Simulation summary

Ag_4 on clean Si(100)-p(2×2) with buckled dimers, most stable configuration found, no reaction with the surface / DFT (PBEsol) (remark: the same calculation in r2SCAN+rVV10 missed its lab check; may include a change of the surface itself) / energy released per atom when isolated adatoms aggregate into the cluster (positive if exothermic) 0.26 eV / E_(N−1) + E<sub>1</sub> − E<sub>N</sub> (adsorbed clusters and isolated adatom) 0.68 eV
Mn_5 on TiN(111) with the next N plane completely substituted by NH groups, most stable configuration found, no reaction with the surface / RPBE (remark: the same calculation in r2SCAN+rVV10 missed its lab check; a larger cell may hold a lower, longer shape; rests on an intact structure that is metastable against reacting with the surface; an idealized termination) / energy released per atom when isolated adatoms aggregate into the cluster (positive if exothermic) 0.07 eV / E_(N−1) + E<sub>1</sub> − E<sub>N</sub> (adsorbed clusters and isolated adatom) -0.38 eV / E<sub>b</sub> = (E<sub>slab</sub> + n E<sub>atom</sub> − E<sub>cluster</sub>/slab)/n 1.62 eV / E_3 + E_2 − E<sub>N</sub> (adsorbed clusters, N the total number of atoms) -0.11 eV
Mo2 cluster on Mo(110), most stable configuration found, no reaction with the surface / DFT (PBEsol) (remark: the same calculation in r2SCAN+rVV10 missed its lab check) / energy released per atom when isolated adatoms aggregate into the cluster (positive if exothermic) 0.23 eV / E_(N−1) + E<sub>1</sub> − E<sub>N</sub> (adsorbed clusters and isolated adatom) 0.47 eV / formation energy per atom relative to the bulk metal 0.96 eV / E<sub>b</sub> = (E<sub>slab</sub> + n E<sub>atom</sub> − E<sub>cluster</sub>/slab)/n 6.16 eV
4-atom Ag cluster on a free-standing MoS<sub>2</sub> monolayer with 1/16 of the top-layer S atoms removed, most stable configuration found, no reaction with the surface / r2SCAN+rVV10 (remark: this method missed its lab check; each separated part has a vacancy of its own) / energy released per atom when isolated adatoms aggregate into the cluster (positive if exothermic) -0.48 eV / E_(N−1) + E<sub>1</sub> − E<sub>N</sub> (adsorbed clusters and isolated adatom) -0.50 eV / E_2 + E_2 − E<sub>N</sub> (adsorbed clusters, N the total number of atoms) 0.86 eV
a 2-atom Ti cluster on bare AlN(10-10), lowest form found, unreacted with the surface / rev-vdW-DF2 (remark: the same calculation in r2SCAN+rVV10 missed its lab check; a much lower form may have been missed) / energy released per atom when isolated adatoms aggregate into the cluster (positive if exothermic) -0.15 eV / E_(N−1) + E<sub>1</sub> − E<sub>N</sub> (adsorbed clusters and isolated adatom) -0.30 eV / formation energy per atom relative to the bulk metal 1.49 eV / E<sub>b</sub> = (E<sub>slab</sub> + n E<sub>atom</sub> − E<sub>cluster</sub>/slab)/n 3.89 eV
a 3-atom Mn cluster on α-cristobalite SiO2(101) with 4.9 single silanols per nm², lowest form found, unreacted with the surface / rev-vdW-DF2 (remark: the same calculation in r2SCAN+rVV10 missed its lab check; rests on an intact structure that is metastable against reacting with the surface) / energy released per atom when isolated adatoms aggregate into the cluster (positive if exothermic) 0.53 eV / E_(N−1) + E<sub>1</sub> − E<sub>N</sub> (adsorbed clusters and isolated adatom) 1.07 eV / E<sub>b</sub> = (E<sub>slab</sub> + n E<sub>atom</sub> − E<sub>cluster</sub>/slab)/n 0.92 eV
6-atom Cu cluster on hydroxylated monoclinic HfO2(-111), with 2.3 terminal OH and 2.3 bridging OH per nm², most stable configuration found, no reaction with the surface / DFT (PBEsol) (remark: the same calculation in r2SCAN+rVV10 missed its lab check) / energy released per atom when isolated adatoms aggregate into the cluster (positive if exothermic) 1.44 eV / E_(N−1) + E<sub>1</sub> − E<sub>N</sub> (adsorbed clusters and isolated adatom) 1.71 eV / formation energy per atom relative to the bulk metal 1.43 eV / E<sub>b</sub> = (E<sub>slab</sub> + n E<sub>atom</sub> − E<sub>cluster</sub>/slab)/n 2.65 eV / E_4 + E_2 − E<sub>N</sub> (adsorbed clusters, N the total number of atoms) 0.50 eV / E_3 + E_3 − E<sub>N</sub> (adsorbed clusters, N the total number of atoms) 1.82 eV
cluster of 5 Ag atoms on Ta(110), most stable configuration found, no reaction with the surface / RPBE (remark: the same calculation in r2SCAN+rVV10 missed its lab check) / energy released per atom when isolated adatoms aggregate into the cluster (positive if exothermic) -0.04 eV / E_(N−1) + E<sub>1</sub> − E<sub>N</sub> (adsorbed clusters and isolated adatom) -0.05 eV / formation energy per atom relative to the bulk metal -0.54 eV / E<sub>b</sub> = (E<sub>slab</sub> + n E<sub>atom</sub> − E<sub>cluster</sub>/slab)/n 2.55 eV / E_3 + E_2 − E<sub>N</sub> (adsorbed clusters, N the total number of atoms) -0.03 eV
cluster of 3 Cu atoms on the bare TaC(100) surface, most stable configuration found, no reaction with the surface / RPBE (remark: the same calculation in r2SCAN+rVV10 missed its lab check) / energy released per atom when isolated adatoms aggregate into the cluster (positive if exothermic) 0.54 eV / E_(N−1) + E<sub>1</sub> − E<sub>N</sub> (adsorbed clusters and isolated adatom) 0.75 eV / formation energy per atom relative to the bulk metal 0.74 eV / E<sub>b</sub> = (E<sub>slab</sub> + n E<sub>atom</sub> − E<sub>cluster</sub>/slab)/n 2.30 eV
cluster of 6 Pt atoms on Al(111), most stable configuration found, no reaction with the surface / r2SCAN+rVV10 (remark: this method missed its lab check; a larger cell may hold a lower, longer shape; rests on an intact structure that is metastable against reacting with the surface) / energy released per atom when isolated adatoms aggregate into the cluster (positive if exothermic) 0.13 eV / E_(N−1) + E<sub>1</sub> − E<sub>N</sub> (adsorbed clusters and isolated adatom) 0.06 eV / formation energy per atom relative to the bulk metal -0.44 eV / E<sub>b</sub> = (E<sub>slab</sub> + n E<sub>atom</sub> − E<sub>cluster</sub>/slab)/n 6.55 eV / E_4 + E_2 − E<sub>N</sub> (adsorbed clusters, N the total number of atoms) 0.20 eV / E_3 + E_3 − E<sub>N</sub> (adsorbed clusters, N the total number of atoms) -0.20 eV
a 2-atom Cu cluster on 4H-SiC(0001), with one H on each top Si atom, lowest form found, unreacted with the surface / rev-vdW-DF2 (remark: the same calculation in r2SCAN+rVV10 missed its lab check; rests on an intact structure that is metastable against reacting with the surface) / energy released per atom when isolated adatoms aggregate into the cluster (positive if exothermic) 0.98 eV / E_(N−1) + E<sub>1</sub> − E<sub>N</sub> (adsorbed clusters and isolated adatom) 1.96 eV / formation energy per atom relative to the bulk metal 2.11 eV / E<sub>b</sub> = (E<sub>slab</sub> + n E<sub>atom</sub> − E<sub>cluster</sub>/slab)/n 1.48 eV
adsorbed platinum cluster of 5 atoms on single-layer WSe<sub>2</sub>, most stable configuration found, no reaction with the surface / DFT (PBEsol) (remark: the same calculation in r2SCAN+rVV10 missed its lab check; a cluster changed between flat and heaped in this method; the flat form may be barely stable, or a saddle) / energy released per atom when isolated adatoms aggregate into the cluster (positive if exothermic) 1.00 eV / E_(N−1) + E<sub>1</sub> − E<sub>N</sub> (adsorbed clusters and isolated adatom) 1.29 eV / formation energy per atom relative to the bulk metal 2.24 eV / E_3 + E_2 − E<sub>N</sub> (adsorbed clusters, N the total number of atoms) 2.95 eV
Pt_6 cluster on hydroxylated α-Al<sub>2</sub>O<sub>3</sub>(0001) with 15.3 bridging OH groups per nm², most stable configuration found, no reaction with the surface / rev-vdW-DF2 (remark: the same calculation in r2SCAN+rVV10 missed its lab check) / energy released per atom when isolated adatoms aggregate into the cluster (positive if exothermic) 1.84 eV / E_(N−1) + E<sub>1</sub> − E<sub>N</sub> (adsorbed clusters and isolated adatom) 2.69 eV / formation energy per atom relative to the bulk metal 2.03 eV / E_4 + E_2 − E<sub>N</sub> (adsorbed clusters, N the total number of atoms) 3.63 eV / E_3 + E_3 − E<sub>N</sub> (adsorbed clusters, N the total number of atoms) 3.60 eV
Ru_6 on clean tetragonal W<sub>2</sub>N(001) (β-Mo<sub>2</sub>N structure), most stable configuration found, no reaction with the surface / DFT (PBEsol) (remark: the same calculation in r2SCAN+rVV10 missed its lab check; a larger cell may hold a lower, longer shape; rests on an intact structure that is metastable against reacting with the surface; the surface is metastable, as it has a lower form; the flat form isn't level) / energy released per atom when isolated adatoms aggregate into the cluster (positive if exothermic) 0.22 eV / E_(N−1) + E<sub>1</sub> − E<sub>N</sub> (adsorbed clusters and isolated adatom) -0.24 eV / formation energy per atom relative to the bulk metal 0.94 eV / E<sub>b</sub> = (E<sub>slab</sub> + n E<sub>atom</sub> − E<sub>cluster</sub>/slab)/n 6.83 eV / E_4 + E_2 − E<sub>N</sub> (adsorbed clusters, N the total number of atoms) 0.76 eV / E_3 + E_3 − E<sub>N</sub> (adsorbed clusters, N the total number of atoms) 0.68 eV
cluster of 3 Ni atoms on Ag(111), most stable configuration found, no reaction with the surface / RPBE (remark: the same calculation in r2SCAN+rVV10 missed its lab check) / energy released per atom when isolated adatoms aggregate into the cluster (positive if exothermic) 0.63 eV / E_(N−1) + E<sub>1</sub> − E<sub>N</sub> (adsorbed clusters and isolated adatom) 1.22 eV / formation energy per atom relative to the bulk metal 1.45 eV / E<sub>b</sub> = (E<sub>slab</sub> + n E<sub>atom</sub> − E<sub>cluster</sub>/slab)/n 2.68 eV
cluster of 4 Cu atoms on Co(0001), most stable configuration found, no reaction with the surface / r2SCAN+rVV10 (remark: this method missed its lab check) / energy released per atom when isolated adatoms aggregate into the cluster (positive if exothermic) 0.29 eV / E_(N−1) + E<sub>1</sub> − E<sub>N</sub> (adsorbed clusters and isolated adatom) 0.43 eV / formation energy per atom relative to the bulk metal 0.47 eV / E<sub>b</sub> = (E<sub>slab</sub> + n E<sub>atom</sub> − E<sub>cluster</sub>/slab)/n 3.66 eV / E_2 + E_2 − E<sub>N</sub> (adsorbed clusters, N the total number of atoms) 0.70 eV